Computed values

Na2SrSiO4 (#121) by HSE06 => D_calc 3.552 g/cm3, average distance from each atom to its closest neighbor 1.922 Å, a 5.680 Å, cell length c 6.541 Å, mean Na-site bond distance (CN = 4) 2.225 Å
cerium lithium germanide (CeLiGe) (#194) by PBEsol => D_calc 5.977 g/cm3, average distance from each atom to its closest neighbor 2.772 Å, a 4.495 Å, cell length c 6.978 Å, mean Li-site bond distance (CN = 3) 2.595 Å
Nb3C2P (#194) by r2SCAN => D_calc 7.241 g/cm3, average distance from each atom to its closest neighbor 2.287 Å, a 3.225 Å, cell length c 17.00 Å, avg. 1NN shell distance (Nb site) 2.244 Å
Cu-Al compound Cu3Al (#139) by PBEsol => D_calc 7.557 g/cm3, average distance from each atom to its closest neighbor 2.552 Å, a 3.609 Å, cell length c 7.341 Å, mean Cu-site bond distance (CN = 12) 2.567 Å
Cd3SnSeTe3 (#160) by HSE06 => D_calc 5.313 g/cm3, average distance from each atom to its closest neighbor 2.824 Å, a 4.546 Å, cell length c 48.07 Å, mean Sn-site bond distance (CN = 4) 3.066 Å
Y-Ni-Ga compound YNi2Ga4 (#139) by r2SCAN => D_calc 7.588 g/cm3, average distance from each atom to its closest neighbor 2.590 Å, a 6.487 Å, cell length c 5.046 Å, mean Ga-site bond distance (CN = 11) 2.743 Å
ZrMo3Se2Te6 (#156) by r2SCAN+rVV10 => D_calc 7.046 g/cm3, average distance from each atom to its closest neighbor 2.702 Å, a 3.574 Å, cell length c 27.75 Å, mean Zr-site bond distance (CN = 6) 2.765 Å
Ba-Mg-Pd-Al compound BaMgPd2Al2 (#164) by r2SCAN => D_calc 5.302 g/cm3, average distance from each atom to its closest neighbor 2.790 Å, a 4.443 Å, cell length c 7.848 Å, mean Pd-site bond distance (CN = 7) 2.686 Å
Lu-Ni-Sn compound LuNi4Sn (#65) by PBEsol => D_calc 10.12 g/cm3, average distance from each atom to its closest neighbor 2.498 Å, a 4.923 Å, cell parameter along the b axis 8.697 Å, cell length c 4.052 Å, mean Lu-site bond distance (CN = 18) 3.096 Å
scandium aluminum nitride (Sc7AlN8) (#139) by HSE06 => D_calc 4.287 g/cm3, average distance from each atom to its closest neighbor 2.175 Å, a 4.456 Å, cell length c 17.70 Å, mean Al-site bond distance (CN = 6) 2.182 Å
Zr-Ag-Cu compound ZrAgCu (#187) by r2SCAN => D_calc 8.603 g/cm3, average distance from each atom to its closest neighbor 2.694 Å, a 4.533 Å, cell length c 2.848 Å, mean Ag-site bond distance (CN = 11) 2.857 Å
titanium aluminum carbide (TiAlC2) (#187) by r2SCAN => D_calc 3.496 g/cm3, average distance from each atom to its closest neighbor 2.051 Å, a 3.553 Å, cell length c 4.296 Å, mean Ti-site bond distance (CN = 4) 2.075 Å
La5YAl2C2 (I4/mmm) by r2SCAN => D_calc 5.190 g/cm3, average distance from each atom to its closest neighbor 2.770 Å, a 7.365 Å, cell length c 10.16 Å, mean Y–neighbor distance (2 nearest neighbors) 2.459 Å, mean La–neighbor distance (2 nearest neighbors) 2.609 Å
iron rhodium cobalt silicide (FeRhCoSi) (#216), uniaxially strained by -1% along [001] by r2SCAN => D_calc 8.405 g/cm3, average distance from each atom to its closest neighbor 2.508 Å, shortest center-to-vertex distance in the Si coordination polyhedron 2.508 Å, maximum distance from Si to its first-shell neighbors 2.508 Å, average transverse strain 0.401 %
Ta-Pt compound TaPt3 (#123) by PBEsol => D_calc 20.53 g/cm3, average distance from each atom to its closest neighbor 2.770 Å, a 2.792 Å, cell length c 7.951 Å, mean Ta-site bond distance (CN = 12) 2.773 Å
Mg2SiGeAs4 (I-4) by r2SCAN => D_calc 3.884 g/cm3, average distance from each atom to its closest neighbor 2.433 Å, a 5.934 Å, cell length c 10.90 Å, mean Si–neighbor distance (4 nearest neighbors) 2.359 Å, mean Ge–neighbor distance (4 nearest neighbors) 2.441 Å
hcp elemental iron by r2SCAN => D_calc 9.395 g/cm3, average distance from each atom to its closest neighbor 2.381 Å, a 2.435 Å, cell length c 3.844 Å, mean Fe-site bond distance (CN = 12) 2.408 Å [experiment: Fe (Im-3m): density 7870 kg/m³, or 7.87 g/cm³ (at STP)]
calcium orthosilicate (#11) by r2SCAN => D_calc 3.124 g/cm3, average distance from each atom to its closest neighbor 1.820 Å, a 5.307 Å, cell parameter along the b axis 6.992 Å, cell length c 5.474 Å, conventional unit-cell parameter β 115.6 deg [experiment: Ca2SiO4 (β (larnite), P21/c): density 3.31 g/cm³ (X-ray density)]
NaMgBO3 (#2) by r2SCAN => D_calc 2.788 g/cm3, average distance from each atom to its closest neighbor 1.621 Å, a 5.421 Å, cell parameter along the b axis 5.455 Å, cell length c 5.730 Å, mean Na-site bond distance (CN = 4) 2.312 Å
Sr-Ag-Cd compound SrAg5Cd (#119) by r2SCAN => D_calc 8.411 g/cm3, average distance from each atom to its closest neighbor 2.843 Å, a 7.256 Å, cell length c 5.545 Å, mean Cd-site bond distance (CN = 10) 2.934 Å
Hg2Cd3S2Te3 (#160) by r2SCAN => D_calc 6.286 g/cm3, average distance from each atom to its closest neighbor 2.668 Å, a 4.456 Å, cell length c 54.63 Å, avg. 1NN shell distance (Cd site) 2.725 Å
hafnium tin arsenide (Hf2SnAs3) (#115) by r2SCAN => D_calc 9.633 g/cm3, average distance from each atom to its closest neighbor 2.751 Å, a 3.809 Å, cell length c 8.323 Å, mean Sn-site bond distance (CN = 8) 2.860 Å
zinc aluminum selenide (Zn2Al2Se5) (#164) by HSE06+D3 => D_calc 4.769 g/cm3, average distance from each atom to its closest neighbor 2.435 Å, a 3.822 Å, cell length c 15.95 Å, mean Zn-site bond distance (CN = 6) 2.633 Å
titanium molybdenum vanadium carbide (Ti4MoV3C4) (#160) by r2SCAN => D_calc 5.558 g/cm3, average distance from each atom to its closest neighbor 2.046 Å, a 5.948 Å, cell length c 14.28 Å, mean Mo-site bond distance (CN = 3) 2.154 Å
ZnCu7 (Fm-3m) by r2SCAN => D_calc 9.076 g/cm3, average distance from each atom to its closest neighbor 2.546 Å, a 7.201 Å, mean Zn-site bond distance (CN = 12) 2.546 Å
Hf-Zr-Ni-Al compound HfZrNi4Al2 (#187) by r2SCAN => D_calc 8.085 g/cm3, average distance from each atom to its closest neighbor 2.500 Å, a 4.061 Å, cell length c 8.029 Å, mean Hf-site bond distance (CN = 8) 2.684 Å
Ta-V-Mo compound TaV2Mo3 (#65) by PBEsol => D_calc 10.65 g/cm3, average distance from each atom to its closest neighbor 2.629 Å, a 4.399 Å, cell parameter along the b axis 13.05 Å, cell length c 3.099 Å, mean Ta-site bond distance (CN = 8) 2.708 Å
Al4PN3 (#215) by r2SCAN => D_calc 2.980 g/cm3, average distance from each atom to its closest neighbor 1.992 Å, a 4.654 Å, mean P–neighbor distance (4 nearest neighbors) 2.196 Å, mean N–neighbor distance (4 nearest neighbors) 1.962 Å
TlInS (P3m1) by r2SCAN => D_calc 6.848 g/cm3, average distance from each atom to its closest neighbor 2.852 Å, mean In–neighbor distance (3 nearest neighbors) 2.720 Å, mean Tl–neighbor distance (3 nearest neighbors) 3.115 Å
barium gold phosphide (Ba2AuP) (#166) by r2SCAN => D_calc 5.682 g/cm3, average distance from each atom to its closest neighbor 3.262 Å, a 4.704 Å, cell length c 22.99 Å, shortest Au–X distance (X any atom) 3.464 Å
Co-Pt-Ni-Pd compound Co3Pt6Ni2Pd (#2) by PBEsol => D_calc 16.25 g/cm3, average distance from each atom to its closest neighbor 2.610 Å, a 5.301 Å, cell parameter along the b axis 5.370 Å, cell length c 5.920 Å, mean Ni–neighbor distance (12 nearest neighbors) 2.653 Å
Ge2S3 (#12) by r2SCAN+rVV10 => D_calc 4.170 g/cm3, average distance from each atom to its closest neighbor 2.459 Å, a 6.154 Å, cell parameter along the b axis 3.553 Å, cell length c 9.027 Å, conventional unit-cell parameter β 103.1 deg